Crystal & Theory & Remark & Result \\
\hline
cubic lanthanum aluminate (110)/barium tungstate (101) stack & r²SCAN+rVV10 & - & W$_{sep}$ 0.83 J/m²; minimum interfacial distance 2.06 Å; interfacial dipole 3.11 eV \\
Fd-3m ZnAl2O4(100) on I4/mmm Ba2ZnN2(001) & r²SCAN+rVV10 & - & W$_{sep}$ 1.97 J/m²; minimum interfacial distance 1.81 Å; interfacial dipole 3.43 eV \\
P6/mmm ThNi2(0001) on Pca21 HfO2(100) & r²SCAN+rVV10 & this method failed a lab check: work of separation & W$_{sep}$ 1.69 J/m² \\
R-3m NiBr2(0001) on P-6m2 InSe(0001) & r²SCAN+rVV10 & - & W$_{sep}$ 0.21 J/m²; minimum interfacial distance 3.66 Å; interfacial dipole -0.08 eV \\
hafnium nitride (100)/HoRh (100) stack & r²SCAN+rVV10 & - & W$_{sep}$ 3.38 J/m²; minimum interfacial distance 2.15 Å; ΔΦ (HfN relative to HoRh) -1.98 eV \\
niobium phosphide (103)/yttrium oxyfluoride (0001) stack & r²SCAN+rVV10 & this method failed a lab check: work of separation & W$_{sep}$ 0.49 J/m² \\
osmium (0001)/tantalum nitride (10$\bar{1}$0) (tungsten carbide type) & r²SCAN+rVV10 & - & W$_{sep}$ 3.20 J/m²; interfacial work of adhesion (bounded above by 2γ of the metal) 3.20 J/m²; Young's contact angle 97 degrees; interface spacing 1.90 Å \\
sodium (110)/wurtzite-type gallium nitride (11$\bar{2}$0) & r²SCAN+rVV10 & this method failed its lab check & W$_{sep}$ 0.92 J/m²; interfacial work of adhesion (bounded above by 2γ of the metal) 0.53 J/m²; Young's contact angle 0 degrees \\
yttrium tantalate (11$\bar{1}$)/barium orthotitanate (001) stack & r²SCAN+rVV10 & - & W$_{sep}$ 0.85 J/m²; minimum interfacial distance 2.16 Å; interfacial dipole 1.61 eV \\
P-421c Pd4Se(100) on I-42d CuAlS2(101) & r²SCAN+rVV10 & this method failed a lab check: work of separation & W$_{sep}$ 1.84 J/m² \\
LuPd (100)/copper diselenide (010) stack & r²SCAN+rVV10 & - & W$_{sep}$ 4.16 J/m²; minimum interfacial distance 2.55 Å; ΔΦ (LuPd relative to CuSe$_2$) -1.46 eV \\
tin (100)/Co-terminated FeSi-type cobalt monosilicide (111) & r²SCAN+rVV10 & - & W$_{sep}$ 1.91 J/m²; interfacial work of adhesion (bounded above by 2γ of the metal) 1.19 J/m²; Young's contact angle 0 degrees; interface spacing 1.58 Å \\